First-principles data

The (0001) surface plane of hcp zinc in P63/mmc (10.2 Å film) was studied in LDA (remark: doubtful), where its DOS within ~0.4 eV of E_F equals 0.200 states/eV per atom. The neutral tellurium vacancy (V_{Te}) (site 2 of 2) in tetraindium tritelluride in R-3m (28-atom cell) was studied in r2SCAN, where its DOS within ~0.4 eV of E_F equals 0.380 states/eV per atom. Sb substituting for Nb (site 2 of 2) in Nb2FeNiS2 in Pm (25% Sb) was studied in PBE (remark: doubtful), where its DOS within ~0.4 eV of E_F equals 0.694 states/eV per atom. Gallium incorporated on the aluminum sublattice (Ga_{Al}) (site 5 of 8) in Al8MoTi3 in Imm2 (12.5% Ga) was studied in PBEsol, where its DOS within ~0.4 eV of E_F equals 0.554 states/eV per atom.